formula & symmetry & functional & result \\
\hline
intermetallic SrLaPtAu & No. 38 & DFT (r2SCAN) & λ at the reflectance dip 610 nm; minimum reflectance of the dip 32 % \\
cesium yttrium scandium telluride (Cs3YSc2Te6) & No. 12 & r²SCAN+rVV10 & Y-site Vzz 0.67 ×10²¹ V/m²; EFG asymmetry parameter η at the Y site 0.45; Sc-site Vzz 0.086 ×10²¹ V/m²; EFG asymmetry parameter η at the Sc site 0.57; abs(CQ) for Sc 0.458 MHz; highest NQR transition frequency for Sc 0.095 MHz \\